We ran r²SCAN+U on CrGe2O6 [P42/mnm, tetragonal] (remark: the magnetic order is undecided) and found that its maximum local magnetic moment is 1.75 Bohr magnetons, its volume magnetization μ0M is 0.00 T and its energy gain of the FM state over the most stable alternative spin configuration is 0.0 meV per magnetic atom.

When RbLiFe2O4 [P-62c, hexagonal] is calculated with r²SCAN+U, the maximum local magnetic moment is 3.67 Bohr magnetons, the volume magnetization μ0M is 0.00 T and the energy gain of the FM state over the most stable alternative spin configuration is -314 meV per magnetic atom.

When Y7Ge [Cmcm, orthorhombic] is calculated with DFT-r2SCAN, the maximum local magnetic moment is 0.41 Bohr magnetons, the volume magnetization μ0M is 0.00 T, the magnitude of the spin polarisation P at the Fermi energy is 0.00 % and the energy gain of the FM state over the most stable alternative spin configuration is -28 meV per magnetic atom.

When NiPd3Te [I4/mmm, tetragonal] is calculated with DFT-r2SCAN, the maximum local magnetic moment is 1.16 Bohr magnetons, the volume magnetization μ0M is 0.19 T, the magnitude of the spin polarisation P at the Fermi energy is 35 % and the energy gain of the FM state over the most stable alternative spin configuration is 6.9 meV per magnetic atom.

We ran DFT-r2SCAN on Sr3WCr2MnCu2 [P-3m1] and found that its maximum local magnetic moment is 3.20 Bohr magnetons, its volume magnetization μ0M is 0.00 T and its magnitude of the spin polarisation P at the Fermi energy is 0.00 %.

When CrSn2O6 [P21212, orthorhombic] is calculated with r²SCAN+U+rVV10 (remark: the magnetic order is undecided), the maximum local magnetic moment is 1.97 Bohr magnetons, the volume magnetization μ0M is 0.23 T, the magnitude of the spin polarisation P at the Fermi energy is 100 % and the energy gain of the FM state over the most stable alternative spin configuration is 0.0 meV per magnetic atom.

We ran r²SCAN+rVV10 on Y4CN2 [P4122, tetragonal] and found that its maximum local magnetic moment is 0.02 Bohr magnetons, its volume magnetization μ0M is 0.02 T and its magnitude of the spin polarisation P at the Fermi energy is 41 %.

We ran r²SCAN+U+rVV10 on MnNbP2O6 [P1, triclinic] (remark: the magnetic order is undecided) and found that its maximum local magnetic moment is 4.28 Bohr magnetons, its volume magnetization μ0M is 0.00 T, its magnitude of the spin polarisation P at the Fermi energy is 0.00 % and its energy gain of the FM state over the most stable alternative spin configuration is -4 meV per magnetic atom.

We ran DFT-r2SCAN on CuHf2O5 [P21/c] and found that its maximum local magnetic moment is 0.64 Bohr magnetons, its volume magnetization μ0M is 0.00 T and its energy gain of the FM state over the most stable alternative spin configuration is -21 meV per magnetic atom.

When La3Nb2Ge2 [I4/mmm, tetragonal] is calculated with DFT-r2SCAN (remark: the magnetic order is undecided), the maximum local magnetic moment is 0.57 Bohr magnetons, the volume magnetization μ0M is 0.00 T, the magnitude of the spin polarisation P at the Fermi energy is 0.00 % and the energy gain of the FM state over the most stable alternative spin configuration is 0.0 meV per magnetic atom.

When Y3N [P3m1, trigonal] is calculated with DFT-r2SCAN (remark: the magnetic order is undecided), the maximum local magnetic moment is 0.39 Bohr magnetons, the volume magnetization μ0M is 0.00 T, the magnitude of the spin polarisation P at the Fermi energy is 0.00 % and the energy gain of the FM state over the most stable alternative spin configuration is -5.2 meV per magnetic atom.

When TlYbZnCl7 [P-1, triclinic] is calculated with DFT-r2SCAN, the maximum local magnetic moment is 0.87 Bohr magnetons, the volume magnetization μ0M is 0.00 T and the energy gain of the FM state over the most stable alternative spin configuration is -4 meV per magnetic atom.

We ran r²SCAN+U on Fe3Ta2Mo2O12 [P1, triclinic] and found that its maximum local magnetic moment is 3.94 Bohr magnetons, its volume magnetization μ0M is 0.42 T and its energy gain of the FM state over the most stable alternative spin configuration is -151 meV per magnetic atom.

We ran HSEsol on BaSr2Tc3O9 [I4/mmm, tetragonal] and found that its maximum local magnetic moment is 1.53 Bohr magnetons, its volume magnetization μ0M is 0.00 T and its energy gain of the FM state over the most stable alternative spin configuration is -450 meV per magnetic atom.

We ran r²SCAN+U on CaFe2O3 [Pmmn, orthorhombic] and found that its maximum local magnetic moment is 3.35 Bohr magnetons, its volume magnetization μ0M is 0.00 T and its energy gain of the FM state over the most stable alternative spin configuration is -41 meV per magnetic atom.

When La2VTe4 [P21/c, monoclinic] is calculated with r²SCAN+rVV10, the maximum local magnetic moment is 2.54 Bohr magnetons, the volume magnetization μ0M is 0.00 T and the energy gain of the FM state over the most stable alternative spin configuration is -4 meV per magnetic atom.